Computed values

HSE run on monoclinic hafnium(IV) oxide, Agᵢ, most stable geometry for each charge state (remark: not checked against measurements) finished: (+1/+2) double donor level above the valence band = 1.51 eV, linear pressure coefficient of ε(+2/+1) − E_VBM = -4 meV/GPa, ∂(E_CBM − ε(+2/+1))/∂P = 4 meV/GPa
r2SCAN ΔSCF run on amorphous indium zinc oxide with an atomic In:Zn ratio of 5:1, O atom (neighbours In at 2.17 Å (which has 5 O), In at 2.19 Å (6 O), In at 2.26 Å (5 O), In at 2.28 Å (5 O)), defect-free, melt-quenched sample 1 (remark: not checked against measurements; a learned potential made the glass) finished: ΔEB(O 1s) with respect to the pristine-film O average = 0.28 eV
transition-state theory on optB88-vdW//r2SCAN+rVV10 run on amorphous Si3N4 with 4.3 NH2 and 4.3 NH per nm², reaction [C6H4N3]* + HfCl4 → Cl* + [C6H4N3]HfCl3 at a full inhibitor layer of benzotriazole (bound by benzotriazole + NH2* → C6H4N3* + NH3; 3.4 per nm²), 1.16 nm² cell, gas at 10 Pa (remark: not checked against measurements; its edge-sharing tetrahedra may be unusually reactive; one patch of a glass that a learned potential made; the slab has a lower form; with estimated vibrations) finished: activation energy for reaction out of the adsorbed state from the Arrhenius equation at 250 °C = 1.82 eV, log10 of the first-order rate constant for reaction of the adsorbed species, in s⁻¹, at 250 °C = -6.8, log10 of the reverse rate constant in s⁻¹ at 250 °C = -1.3, log10 of the reaction probability per surface collision at 250 °C = -17.1
r2SCAN+rVV10 run on acetylacetone (enol) adsorbed on bare TiN(111), ending in Ti, coverage 1.08 per nm², intact (remark: this method missed its lab check; may include a change of the slab's magnetic state; the slab's magnetism is unchecked; the slab's magnetism is probably much exaggerated; at best metastable, as a reacted form is lower in r2SCAN+rVV10) finished: E_ads (negative for stable adsorption) = -4.32 eV
PBE0-D3(BJ)/SMD//B3LYP-D4 run on aqueous cleavage of the Si-O bond of Si(OSiH3)2(SiH3)-OSiH3 (a cluster model of silicon's native oxide) by OH⁻, plus 3 explicit H2O, etchant conc. 1 M, proceeding associatively (remark: this method missed its lab check; the change with temperature is unreliable) finished: log10 of the pseudo-first-order Eyring rate constant per bond in s⁻¹ at 80 °C and 1 mol/L etchant = 3.7
PBEsol on HSE06 geometries run on 4H-carborundum (space group P6₃mc, #186), Hᵢ-Mg_Si, 4H polytype, charge +1, spin 1, on the quasi-cubic site of Si, about Cs symmetry, nucleus: Si with 4 C at 1.85 to 1.88 Å, 1.85 Å from the atom with the most spin, mean of 2 alike finished: Voronoi spin population of the atom = 0.005 electrons
optB86b-vdW on r2SCAN geometries run on NbC (space group Fm-3m), dissolved W, rich limits set by the pure elements or spontaneous vacancies, ignoring other compounds (remark: the same calculation in r2SCAN missed its lab check; this route is in doubt) finished: Q (V_Nb mechanism, equilibrium, Nb-rich, from the most stable site) = 8.13 eV, equilibrium activation energy for diffusion by the Nb vacancy mechanism, relative to its most stable site (C-rich limit) = 8.01 eV
optB88-vdW//rev-vdW-DF2 run on CH₃NCH on a C54 TiSi₂(131) surface terminated by both Si and Ti atoms (indexed with a < b < c) (remark: the same calculation in rev-vdW-DF2 missed its lab check) finished: energy of formation from CH₄(g), NH₃(g) and H₂(g) = 1.19 eV
scalar-relativistic r2SCAN run on an isolated pair of neutral Ga and Zr atoms, lowest electronic state found finished: ΔE from the lowest to the next-lowest electronic configuration found at R = 2.4 Å = 0.65 eV
PBEsol ΔSCF on r2SCAN+rVV10 geometries run on clean (-111)-oriented monoclinic ZrO₂ surface, N atom (bonded to 2 H and C, and to Zr of the surface; donating an H bond to O) of intact adsorbed aniline, coverage = 0.75/nm2 (remark: its lab check passed, but had no case like this) finished: N 1s core-electron binding energy (CEBE) from the adsorbate-free substrate's vacuum level on a scale anchored to one measured line = 405.27 eV
RPBE + dilute-defect thermodynamics run on Zr4Al3 (space group P6/mmm), interstitial Al, Al-Zr dumbbell on Zr's site, oriented about ⟨120⟩ (remark: not checked against measurements) finished: effective defect formation energy E_f,eff from the local Arrhenius slope of concentration at 300 °C, stoichiometric compound = 3.94 eV, Arrhenius formation energy at 300 °C in Al-rich material (0.2 at.% excess Al) = 3.13 eV, Arrhenius formation energy at 300 °C in Zr-rich material (0.2 at.% excess Zr) = 4.75 eV
rev-vdW-DF2 run on an adlayer of atomic Si on Co/Si-terminated CoSi2(110), 1.21 nm² cell finished: Φ(θ = 0.8 nm⁻²) = 5.11 eV, Bader net charge per adsorbed species (mean) at 0.8/nm² = 0.28 e, Φ(θ = 12.4 nm⁻²) = 4.61 eV, Bader net charge per adsorbed species (mean) at 12.4/nm² = 0.05 e, Φ(θ = 14.8 nm⁻²) = 4.40 eV, Bader net charge per adsorbed species (mean) at 14.8/nm² = 0.04 e